Simulation summary

Compound	Symmetry	System	Functional	Remark	Result
Cu	Fm-3m	Zr-F pair (Zr on Cu's site and F on Cu's site), 108-site supercell, 4.24 Å apart, on lattice sites 3.57 Å apart, sharing no host neighbours	r²SCAN	-	excess relaxation volume of the pair over the two separated defects combined 1.2 Å3; greatest distance moved by a host atom 0.12 Å; q_Bader(Zr) 1.49 e; shortest zirconium-copper distance 2.63 Å; displacement of Zr from the ideal lattice site 0.03 Å; q_Bader(F) -0.75 e
amorphous mixed oxide of indium, gallium and zinc in the atomic proportions 10:1:1	-	O atom (bonded to 3 In; to 4 In without the defect; 1.73 Å from the defect) at an O vacancy (charge 0; the missing O was bonded to 3 In; nearest metals In at 2.1 Å, In at 2.2 Å, In at 2.8 Å, In at 3.6 Å and In at 3.6 Å)	LAK on r2SCAN geometries	such values missed their lab check; a learned potential made the glass; it may ionize in a larger cell; includes a lasting rearrangement of the glass	¹⁷O NMR quadrupolar coupling parameter C_Q 4.38 MHz
the reaction CH2CF2* → CHCF2* + H* on Ir(100)	-	-	harmonic transition-state theory on RPBE//rev-vdW-DF2	-	log10 of the rate constant of the forward reaction in s⁻¹ at 200 °C 8.3; log10 of the rate constant of the forward reaction in s⁻¹ at 300 °C 9.1; log10 of the rate constant of the forward reaction in s⁻¹ at 400 °C 9.6; base-10 logarithm of the per-site reverse rate constant in s⁻¹ at 300 °C and unit coverages 7.7; log10 γ at 300 °C, γ = reaction probability per gas-surface collision -1.5
TiC	Fm-3m	Os on Ti's site	r²SCAN	-	q_Bader(Os) 0.96 e; magnetic moment on the Os atom 0 Bohr magnetons; relaxation volume ΔV_rel -1.7 Å3; shortest osmium-carbon distance 2.16 Å
CuAu-ordered GaAlAs2	P-4m2	Sr on Ga's site, an ordered alloy	r2SCAN with HSE06 band edges + a polaron self-interaction correction	may be too deep; this method missed its lab check	charge-state transition level (0/-) referenced to the VBM 0.53 eV; charge-state transition level (0/-) under the CBM 1.32 eV
Rh atom inserted into amorphous Ge2As3Se5	-	charge +2, mean over cells' lowest sites	r²SCAN	a learned potential made the glass; the guest binds to a flaw of the glass in some cells; charge or spin leaves the guest in some cells; an electronic state is unsure	net atomic charge of Rh from Bader analysis 0.07 e; N↑ − N↓ 1 Bohr magnetons
zirconium monocarbide (ZrC)	Fm-3m, No. 225	diffusion of interstitial B	PBEsol + harmonic transition-state theory on rescaled r2SCAN geometries and vibrations	not checked against measurements; most of the impurity would be trapped at vacancies, so a measured diffusivity would be lower	log10 diffusivity (m²/s, T = 100 °C) -15.8; log10 diffusivity (m²/s, T = 400 °C) -11.8; log10 diffusivity (m²/s, T = 800 °C) -10.0; apparent activation energy of the diffusion coefficient at 400 °C 0.66 eV; log10 of the diffusion pre-exponential factor D0 (m²/s) at 400 °C -6.9
substitutional palladium on an tungsten site in a-W50Si20N30	-	mean over sites	PBEsol on r2SCAN geometries	not checked against measurements; a learned potential made the glass	substitutional formation energy referenced to bulk Pd and bulk W 0.63 eV
gaseous TiI3	-	name: titanium triiodide	G0W0@ωB97X-D3(BJ)//ωB97X-D3(BJ)	not checked against measurements	vertical ionization energy from occupied level 7 (counted from the HOMO, degenerate levels as one) 12.0 eV; vertical ionization energy from occupied level 8 (counted from the HOMO, degenerate levels as one) 12.0 eV; vertical ionization energy from occupied level 9 (counted from the HOMO, degenerate levels as one) 21.0 eV; vertical ionization energy from occupied level 10 (counted from the HOMO, degenerate levels as one) 21.2 eV
amorphous HfO2 surface at a coverage of 6.7 F atoms per nm²	-	C atom (bonded to 3 H and C; one of 2 alike) of intact adsorbed iPrOH, coverage 0.84 per nm²	PBEsol ΔSCF on r2SCAN+rVV10 geometries	its lab check passed, but had no case like this; one small patch, and a learned potential made the glass; the surface is metastable, as it has a lower form; a bond of the surface opens	binding energy Eb of the carbon 1s level with respect to the vacuum level of the surface without adsorbates (calibrated to one measured line) 290.81 eV
Pt(111)/w-Al0.67Sc0.33N(0001)/Pt(111) capacitor in short circuit	-	8 cation planes thick, ordered alloy with zigzag chains of the rarer cation, fcc Pt strained to fit the film, abrupt single-domain model, with Ti in place of the metal of the electrode's first plane at its top interface, polarized toward the top interface	r2SCAN+rVV10	not checked against measurements; an electrode reconstructed	ΔSBH_n (top interface, relative to unmodified) -1.37 eV
c-Si (Fd-3m) containing 1.5×10²¹ Zn atoms per cm³ on lattice sites (3.12 at.%)	-	periodic array of neutral dopants, at the undoped r2SCAN lattice, no spin-orbit coupling	HSE06 on r2SCAN geometries	not checked against measurements	EF depth below EV (undoped host in the RBA, same hole density p) 0.602 eV; Fermi-level density of states N(EF) for the same number of holes in rigid host bands 8.6e+21 per eV per cm³
reactant complex of the gas-phase protolysis Rh(acac)(cod) + (CH3)2NNH2 → Rh(CH3N(CH3)NH)(cod) + Hacac	-	singlet; Hacac: acetylacetone (enol), acac: acetylacetonate, cod: 1,5-cyclooctadiene	PBE0-D3(BJ)//ωB97X-D3(BJ)	not checked against measurements	enthalpy relative to the separated reactants at 298 K -16.8 kJ/mol
w-aluminum nitride	-	Cr substituting for Al (Cr_Al), charge 0, spin 3/2, about Cs symmetry, nucleus: Al with 4 N at 1.88 to 1.90 Å, 3.13 Å from the atom with the most spin, mean of 2 alike	DD-PBE0 on HSE06 geometries	-	quadrupole coupling constant CQ(²⁷Al) 1.48 MHz; integrated spin magnetization in the atom's Voronoi volume 0.011 electrons
rutile titania	P4_2/mnm, No. 136	Ir substituting for Ti (Ir_Ti), charge 0, spin 1/2, about C2h symmetry, nucleus: Ti with 6 O at 1.92 to 1.99 Å, 3.59 Å from the atom with the most spin, mean of 4 alike	HSE06	hardly checked against measurements for such a metal	isotropic hyperfine parameter a for ⁴⁷Ti 0.50 MHz; ⁴⁷Ti anisotropic hyperfine coupling b (A∥ = a + 2b) -0.12 MHz
boron nitride (BN)	F-43m, No. 216	Mn substituting for B (Mn_B), charge -1, spin 5/2, about Td symmetry, nucleus: N with 4 B at 1.54 to 1.57 Å, 3.99 Å from the atom with the most spin, mean of 12 alike	HSE06	-	¹⁴N A-tensor eigenvalue of smallest magnitude 0.71 MHz; ¹⁴N HFC principal value Aii (second largest in magnitude) 0.73 MHz; principal ¹⁴N hyperfine coupling constant of largest magnitude 1.18 MHz; core-polarization correction to the ¹⁴N Fermi-contact hyperfine coupling -0.06 MHz